Crystal  System  Functional  Remark  Lower end of the band's harmonic frequency range [cm⁻¹]  Harmonic wavenumber of the highest mode in the band [cm⁻¹]  Harmonic wavenumber for polarization perpendicular to the surface [cm⁻¹]  Harmonic vibrational frequency (E ∥ surface) [cm⁻¹]
Q³ α-cristobalite SiO$_2$(101) surface (4.9 SiOH nm⁻²)  band of the Si-O stretch of OH bonded to Si (2 modes per cell) at the reacting site after the step Hf-O-H* + GaMe3 → Hf-O-GaMe2* + CH4 (earlier: HfCl4 binds at O-H and loses Cl as HCl, then H2O replaces the grafted group's Cl with OH, releasing HCl (three times)), lateral cell size 1.6 nm²  r2SCAN+rVV10  such values missed their lab check in r2SCAN+rVV10; the product may have lower forms  944  959  954  946